Within DD-r2SCANH with spin-orbit coupling, CsLiCdTe2 (space group I-4m2) is found to have a theoretical band-gap energy of 2.77 eV. Within DFT-HSE06, BeTe (space group R3m) is found to have a theoretical band-gap energy of 2.92 eV. In the lab, BeTe (F-43m) shows a band gap of 2.8 eV (indirect). Li2TeI6 (space group P-31m) was studied in DFT-HSE06, where its theoretical band-gap energy equals 2.32 eV. Within DFT-HSE06, RbSbTe2 (space group P63/mmc) is found to have a theoretical band-gap energy of 1.12 eV.